Simulation summary

## AlZn₅Ni₆ (No. 12)
r2SCAN meta-GGA results
bulk elastic modulus: 171 GPa